Computed values

## MoSSe in P$\bar{6}$m2
PBE+D3(BJ) results
cell parameter a: 3.211 angstrom
cell length c: 24.82 angstrom

## bcc Fe, Co substitutional, 1 of 32 replaced
PBE results
cell parameter a: 2.834 angstrom
⟨d⟩ from the doped site to its 8 NNs: 2.451 angstrom
relative variation of the volume per atom: 0.320 %

## Fe$_2$B in I4/mcm
PBEsol results
cell parameter a: 4.987 angstrom
cell length c: 4.159 angstrom
crystal density: 7.865 g/cm^3
mean NN distance: 2.115 angstrom
shortest nearest-neighbor distance: 2.079 angstrom
experimental value: a = 5.109, c = 4.25 Å (CuAl2 type), density 7.38 g/cm³ (tetragonal)

## ordered NiSe$_{0.5}$S$_{0.5}$ in P3m1, Te substituting for S, 1 of 9 replaced
PBEsol results
cell parameter a: 3.557 angstrom
cell length c: 5.121 angstrom
⟨d⟩ from the doped site to its 6 NNs: 2.557 angstrom
relative variation of the volume per atom: 2.005 %